[r2SCAN meta-GGA] GdFeAl4 in P21/m: maximum local magnetic moment = 7.14 Bohr magnetons, saturation magnetization = 0.00 T, spin polarization ratio at the Fermi energy (absolute value) = 0.00 %, energy change from FM to the most stable non-FM ordering = -80 meV per magnetic atom
[r2SCAN meta-GGA] AgHg4 in Im-3m: E_f = 0.1 eV per atom
[r2SCAN meta-GGA] Fe2Ge3 in R-3c: E_f = 0.2 eV per atom
[r2SCAN+U] Fe2Ge3O8 in C2/m: B0 = 165 GPa
[G0W0 from r2SCAN (with r2SCAN's spin-orbit coupling added)] BiRuTe in P21/c: calculated smallest direct gap from G0W0 with spin-orbit coupling = 0.82 eV, calculated offset of the smallest direct gap above the band gap in G0W0 with SOC = 0.29 eV
[r2SCAN meta-GGA] CdI2-type ZrSe2: E_f = -1.6 eV per atom
[AMSET (on r2SCAN's bands)] CuGa3P2Se2 in P-4m2: electron mobility in the cell = 1101.9 cm²/Vs, hole mobility in the cell = 99.8 cm²/Vs
[r2SCAN+rVV10] Sn3BaS4 (01-15) in R-3m: specific surface energy = 0.3 J m-2